## GeP2O6F2 (P-3)
rev-vdW-DF2 results
cell volume per atom: 12.2 Å^3/atom

## Fe2La2O3S2 (I4/mmm, no. 139), spins ferromagnetic
DFT (PBEsol) results
remark: doubtful
magnetic moment per atom: 0.74 μB per atom